Computed values

CeTa3Se6 (P6322)
functional: DFT (r2SCAN)
formation energy: -1.2 eV/atom

SrCa2Co3N3 (P42/mmc)
functional: DFT (r2SCAN)
largest atomic moment: 1.43 μB
magnetisation: 0.00 T
lead of parallel spins over the best other order: -265 meV per magnetic atom

InRh$_{2}$Sc (Fm$\bar{3}$m)
functional: DFT (r2SCAN)
bulk modulus: 166 GPa

Co$_{4}$HfMg (F$\bar{4}$3m)
functional: DFT (r2SCAN)
formation energy: -0.2 eV/atom

(311) thorium dodecaboride surface (Fm$\bar{3}$m)
functional: DFT (r2SCAN)
surface energy: 2.8 J/m2

Ba4Bi2S (Pbam), (100) surface
functional: r2SCAN+rVV10
ionization energy: 2.3 eV

As4S3 (P21/m)
functional: r2SCAN+rVV10
bulk modulus: 11 GPa
experiment: As4S3 (β, Pnma): bulk modulus = 17 GPa (298 K, isothermal)

CoTe (P4/nmm), double counting: fixed, bands: r2scan, kelvin: 600
functional: r2SCAN+DMFT at 600 K with a fixed double counting
resistivity's change with a tenth of the assumed scattering rate: 78 %

ZnInNS (R3m), carriers: electrons
functional: hybrid DFT (HSE06)
least vertical distance from the electrons' band to the next, near its edge, in HSE06, up to 5 eV: 1.39 eV

HNaPd$_{3}$ (Amm2)
functional: DFT (r2SCAN)
net magnetic moment: 0.0 μB/atom

Hf2Nb9Tc (P4/mmm), (106) surface
functional: DFT (r2SCAN)
work function: 4.5 eV

Al$_{6}$Ca$_{6}$Ga$_{6}$Hf$_{6}$La$_{6}$O$_{48}$SbSc (R$\bar{3}$), element: O
functional: HSE06, with a core hole and no reference
mean O 1s binding energy with a core hole in HSE06: 528.91 eV

AuIn$_{6}$Sr (P4/mmm)
functional: Ziman's formula (on r2SCAN's electron-phonon coupling, with PBEsol's spin-orbit correction)
rise of the phonon-limited resistivity with temperature at 300 K in r2SCAN, with any correction for spin-orbit coupling: 0.341 % per K

CFeMn$_{2}$ (P2$_{1}$/c)
functional: DFT (r2SCAN)
volume: 10 Å³/atom

BaMg(TeO3)2 (R-3)
functional: DFT (r2SCAN)
shear modulus: 24 GPa
Young's modulus: 63 GPa

CoO$_{3}$Sc (R3c)
functional: r2SCAN+rVV10
net magnetic moment: 0.0 μB/atom

CoKO$_{6}$Pt$_{2}$ (P$\bar{3}$1m)
functional: r2SCAN+U
density: 6.44 g/cm³
energy above competing phases: -36 meV/atom

CsO$_{24}$RbTi$_{4}$V$_{6}$ (R$\bar{3}$), temperature: 300
functional: r2SCAN+U
lattice thermal conductivity along c at 300 K by the Boltzmann equation in r2SCAN+U: 1.49 W/(m K)

(100) In$_{3}$O$_{4}$ surface (Fd$\bar{3}$m)
functional: DFT (r2SCAN)
surface energy: 0.5 J/m2

Cu$_{2}$O$_{5}$Si$_{2}$ (I4/mmm)
functional: r2SCAN+U
volume: 17 Å³/atom

(102) beryllium silicon nitride surface (P$\bar{4}$2c)
functional: r2SCAN+rVV10
surface energy: 3.3 J/m2

TiNb2C3 (P-3m1), (01-12) surface
functional: DFT (r2SCAN)
surface energy: 1.6 J/m2

HfN$_{2}$Ti (R$\bar{3}$m)
functional: r2SCAN, from the Fermi surface
mean plasma frequency: 6.98 eV

Cs$_{3}$Ge (P1), wavelength: 555, thickness: 200
functional: DFT (r2SCAN)
redness a*: -2
yellowness b*: -12
chroma C*: 12
share of sunlight that a flat surface absorbs: 72 %
transmittance of daylight through a film 200 nm thick: 6 %
width of the hyperbolic range of photon energy: 0.00 eV